First-principles data

Within r2SCAN+rVV10, Ni7AuIn4 [P-6m2] is found to have a mean density of states in a window of roughly ±0.4 eV centred on EF of 0.707 states/eV per atom.

MoW₂NbS₈ [#25] (strained +2.4% in shear between [001] and [100]) was studied in TASK, where its mean density of states in a window of roughly ±0.4 eV centred on EF equals 0.246 states/eV per atom.

Within PBEsol, PdFeZr₂ [#123] (↑↑ spin arrangement) is found to have a mean density of states in a window of roughly ±0.4 eV centred on EF of 0.897 states/eV per atom, a spin polarization P close to the Fermi level of 11.97 % and a highest spin magnetic moment among all atomic sites of 1.116 μB.

Within r2SCAN+D3(BJ), W₃TaSe₈ [#187] (-1% strain applied along the [11-20] axis) is found to have a mean density of states in a window of roughly ±0.4 eV centred on EF of 0.202 states/eV per atom, an energy relative to the unstrained structure of 1.241 meV per atom and a σ (uniaxial, tension positive) of -1.863 GPa.

Ru₂V₂Ti₂TaZr [#115] was studied in optB88-vdW, where its mean density of states in a window of roughly ±0.4 eV centred on EF equals 1.127 states/eV per atom and its highest spin magnetic moment among all atomic sites equals 1.222 μB.

Within rVV10, PtSn₂VSe₈ [#156] (+1.6% strain applied along the [0001] axis) is found to have a mean density of states in a window of roughly ±0.4 eV centred on EF of 0.376 states/eV per atom, a spin polarization P close to the Fermi level of 57.32 % and a highest spin magnetic moment among all atomic sites of 1.515 μB.

Mo4Au3O12 [Im-3] (-2% biaxial strain in the (001) plane) was studied in SOGGA, where its mean density of states in a window of roughly ±0.4 eV centred on EF equals 0.303 states/eV per atom.

Within HISS, Ta4CrW3N4 [I4mm] (+3% biaxial strain in the (001) plane, other dimensions held) is found to have a mean density of states in a window of roughly ±0.4 eV centred on EF of 0.240 states/eV per atom, an energy relative to the unstrained structure of 55.51 meV per atom and a mean biaxial stress (tension positive) of 23.24 GPa.

Within SOGGA, MoNb₁₅ [#65] is found to have a mean density of states in a window of roughly ±0.4 eV centred on EF of 1.335 states/eV per atom.

PtPdFe₄B₄ [#83] (NSP calculation) was studied in WC, where its mean density of states in a window of roughly ±0.4 eV centred on EF equals 1.157 states/eV per atom.

Within r2SCAN+D3(BJ)-ATM, AlIr₆Zn₅ [#71] (+1% strain applied along the [100] axis) is found to have a mean density of states in a window of roughly ±0.4 eV centred on EF of 0.655 states/eV per atom, an energy relative to the unstrained structure of 1.196 meV per atom and a σ (uniaxial, tension positive) of 2.890 GPa.

C12H8N2Te4 [P-1] (+2% biaxial strain in the (001) plane) was studied in HSE06+D3(BJ), where its mean density of states in a window of roughly ±0.4 eV centred on EF equals 0.072 states/eV per atom, its energy relative to the unstrained structure equals 0.912 meV per atom and its mean biaxial stress (tension positive) equals 0.557 GPa.

Within vdW-DF-cx, Ni₃CoZr₄Ge₄ [#121] is found to have a mean density of states in a window of roughly ±0.4 eV centred on EF of 0.716 states/eV per atom.

Co₄Sc₃LaGe₂Si₂ [#107] was studied in LDA, where its mean density of states in a window of roughly ±0.4 eV centred on EF equals 0.802 states/eV per atom.

Within LDA, Ti3CrCN [Amm2] (spins parallel) is found to have a mean density of states in a window of roughly ±0.4 eV centred on EF of 0.603 states/eV per atom, a spin polarization P close to the Fermi level of -0.68 % and a highest spin magnetic moment among all atomic sites of 0.205 μB.

PbAs [C2/m] (-1.5% uniaxial strain along [001]) was studied in r2SCAN-L, where its mean density of states in a window of roughly ±0.4 eV centred on EF equals 0.197 states/eV per atom.